Computed values

Cl5 Cu1 Fr2 (P4/mmm), under biaxial strain of -1.5% in the (001) plane by DFT (PBEsol) => density of states within about 0.2 eV of the Fermi level 0.502 states/eV per atom, spin polarisation near the Fermi level 33.20 %, energy relative to the unstrained cell 0.658 meV/atom, mean in-plane stress, positive in tension -0.189 GPa